Computed values

Q: What does revPBE give for wurtzite InP in P6_3mc, #186 (+4.5% uniaxial strain along [0001])?
A: The strain energy is 16.91 meV/atom and the σ_uniaxial (tensile > 0) is 4.316 GPa.

Task: estimate the PET-OMat-S (machine-learned potential) result for Ga3AlP2As2 in Pmm2 (-1% uniaxial strain along [001]).
Answer: strain energy 0.520 meV/atom and σ_uniaxial (tensile > 0) -0.753 GPa

Q: What does GFN1-xTB (tight binding) give for orthorhombic Al3GaPSbAs2 in Amm2, #38 (+3.6% biaxial strain in the (001) plane)?
A: The strain energy is 11.88 meV/atom and the direction-averaged in-plane stress σip (positive for tension) is 2.110 GPa.

Task: estimate the PBE result for trigonal In9ScLu2 in P-3m1, #164 (-1.6% biaxial strain in the (11-20) plane) (remark: doubtful).
Answer: strain energy 4.132 meV/atom

Q: What does PET-MAD-S 1.6 (machine-learned potential) give for MnP-type NiSi in Pnma (+6.75% shear strain between [010] and [100])?
A: The strain energy is 21.51 meV/atom and the σ_shear is 8.573 GPa.

Q: What does PET-OMAD-S+D3(BJ) (machine-learned potential) give for HgMg2SeTe2 in P3m1 (+1.2% biaxial strain in the (0001) plane)?
A: The strain energy is 1.703 meV/atom and the direction-averaged in-plane stress σip (positive for tension) is 0.787 GPa.

Q: What does PET-OMAD-S (machine-learned potential) give for orthorhombic MoNb5N6 in Amm2, #38 (-2% uniaxial strain along [010])?
A: The strain energy is 5.351 meV/atom and the σ_uniaxial (tensile > 0) is -8.578 GPa.

Task: estimate the r2SCAN result for monoclinic Nb3AsP2 in C2, #5 (+1.6% biaxial strain in the (001) plane, other dimensions held).
Answer: strain energy 11.04 meV/atom and direction-averaged in-plane stress σip (positive for tension) 6.719 GPa

Task: estimate the PET-OMat-S (machine-learned potential) result for VFe in Pm-3m (-1.5% biaxial strain in the (001) plane, other dimensions held).
Answer: strain energy 7.399 meV/atom and direction-averaged in-plane stress σip (positive for tension) -6.857 GPa

Q: What does Vashishta (force field) give for low quartz (SiO2) (+2% uniaxial strain along [11-20])?
A: The strain energy is 0.899 meV/atom and the σ_uniaxial (tensile > 0) is 1.123 GPa.

Q: What does SevenNet-0 (machine-learned potential) give for monoclinic WSnO5 in Pm, #6 (-0.75% biaxial strain in the (001) plane)?
A: The strain energy is 1.530 meV/atom and the direction-averaged in-plane stress σip (positive for tension) is -2.345 GPa.

Q: What does MEAM (force field) give for trigonal PdCo6 in P-3m1, #164 (-0.75% biaxial strain in the (0001) plane)?
A: The strain energy is 1.589 meV/atom and the direction-averaged in-plane stress σip (positive for tension) is -2.947 GPa.

Task: estimate the PET-MAD-S 1.6 (machine-learned potential) result for trigonal Al2GaSrSi in P-3m1, #164 (-1% uniaxial strain along [1-100]).
Answer: strain energy 0.558 meV/atom and σ_uniaxial (tensile > 0) -0.732 GPa

Task: estimate the PBE+D3(BJ) result for rhombohedral Sb2Se2Te in R3m, #160 (+3% biaxial strain in the (0001) plane, other dimensions held).
Answer: strain energy 16.49 meV/atom and direction-averaged in-plane stress σip (positive for tension) 2.999 GPa

Task: estimate the MACE-MPA-0+D3(BJ) (machine-learned potential) result for orthorhombic GeSi2O6 in C222, #21 (+3% biaxial strain in the (001) plane).
Answer: strain energy 9.699 meV/atom and direction-averaged in-plane stress σip (positive for tension) 3.521 GPa

Task: estimate the PET-OMAD-S (machine-learned potential) result for trigonal Cd6S3Se2Te in P31m, #157 (+3% uniaxial strain along [1-100], other dimensions held).
Answer: strain energy 5.373 meV/atom and σ_uniaxial (tensile > 0) 2.086 GPa

Task: estimate the GFN1-xTB (tight binding) result for rhombohedral Al2GaIn4P7 in R3m, #160 (-2% uniaxial strain along [0001]).
Answer: strain energy 2.960 meV/atom and σ_uniaxial (tensile > 0) -1.962 GPa

Task: estimate the PET-OMat-S (machine-learned potential) result for orthorhombic TiHfN in Cmmm, #65 (-3% biaxial strain in the (010) plane, other dimensions held).
Answer: strain energy 39.26 meV/atom and direction-averaged in-plane stress σip (positive for tension) -16.10 GPa

Task: estimate the r2SCAN result for orthorhombic AlIn2As2Sb in Imm2, #44 (-1.2% uniaxial strain along [001]).
Answer: strain energy 0.689 meV/atom and σ_uniaxial (tensile > 0) -0.624 GPa

Q: What does PBEsol give for Cu2GaAlO4 in Pnnm (-3% biaxial strain in the (001) plane)?
A: The strain energy is 28.19 meV/atom and the direction-averaged in-plane stress σip (positive for tension) is -14.63 GPa.

Q: What does MACE-MPA-0 (machine-learned potential) give for cubic VMg4N4 in P-43m, #215 (+2.4% biaxial strain in the (001) plane)?
A: The strain energy is 11.84 meV/atom and the direction-averaged in-plane stress σip (positive for tension) is 6.223 GPa.

Task: estimate the PET-OMAD-S (machine-learned potential) result for orthorhombic Ta2O5 in Pmmn, #59 (+1% biaxial strain in the (001) plane) (remark: doubtful).
Answer: strain energy 4.732 meV/atom and direction-averaged in-plane stress σip (positive for tension) 5.365 GPa

Task: estimate the PET-OMAD-S (machine-learned potential) result for orthorhombic TiHfSrBaO6 in Pmmm, #47 (+2% biaxial strain in the (100) plane).
Answer: strain energy 11.22 meV/atom and direction-averaged in-plane stress σip (positive for tension) 6.608 GPa

Task: estimate the PBE+D3(BJ) result for PtS2 in P-3m1 (-1.6% biaxial strain in the (0001) plane).
Answer: strain energy 6.640 meV/atom and direction-averaged in-plane stress σip (positive for tension) -3.853 GPa

Q: What does LAK give for rhombohedral InLiO2 in R-3m, #166 (-0.75% uniaxial strain along [0001])?
A: The strain energy is 0.253 meV/atom and the σ_uniaxial (tensile > 0) is -0.825 GPa.

Q: What does bond-order (force field) give for ZnCdTe2 in P-4m2 (+3.6% biaxial strain in the (001) plane, other dimensions held)?
A: The strain energy is 23.45 meV/atom and the direction-averaged in-plane stress σip (positive for tension) is 3.154 GPa.

Q: What does GFN1-xTB (tight binding) give for Ge3Si in Cm (+3% biaxial strain in the (001) plane)?
A: The strain energy is 15.81 meV/atom and the direction-averaged in-plane stress σip (positive for tension) is 3.386 GPa.

Q: What does MACE-MPA-0 (machine-learned potential) give for monoclinic AgHgPd2 in C2/m, #12 (-2% biaxial strain in the (010) plane)?
A: The strain energy is 6.526 meV/atom and the direction-averaged in-plane stress σip (positive for tension) is -2.941 GPa.

Task: estimate the SevenNet-l3i5 (machine-learned potential) result for tetragonal NiPt2Co2Fe5 in P4/mmm, #123 (+2% uniaxial strain along [110], other dimensions held) (remark: doubtful: it relaxed to a cell whose proportions differ from the given one's by over 8%).
Answer: strain energy 1.552 meV/atom and σ_uniaxial (tensile > 0) 2.141 GPa

Task: estimate the GFN1-xTB (tight binding) result for orthorhombic Ni3CoSi8 in Pmmm, #47 (+1.5% biaxial strain in the (001) plane, other dimensions held).
Answer: strain energy 4.555 meV/atom and direction-averaged in-plane stress σip (positive for tension) 3.146 GPa

Task: estimate the PET-OMat-S (machine-learned potential) result for hexagonal NbZrN2 in P-6m2, #187 (+4.5% uniaxial strain along [11-20], other dimensions held).
Answer: strain energy 32.11 meV/atom and σ_uniaxial (tensile > 0) 18.68 GPa

Q: What does MACE-MPA-0 (machine-learned potential) give for tetragonal NbTiO4 in I-4m2, #119 (+1.2% biaxial strain in the (001) plane)?
A: The strain energy is 3.124 meV/atom and the direction-averaged in-plane stress σip (positive for tension) is 3.265 GPa.